Simulation summary

We ran DD-r²SCAN on N_O in ZnO (zinc oxide) (net spin 2 μB at charge +3 and 1 μB at charge +2) (remark: one charge is never the lowest (negative U); such barriers missed their lab check, and real ones can be far lower) and found that its activation barrier for capture of an electron at charge +3, Marcus model is 0.09 eV, its classical barrier for hole capture at charge state +2 (configuration-coordinate diagram) is 0.00 eV and its Marcus barrier for hole capture in charge state +2 is 0.00 eV.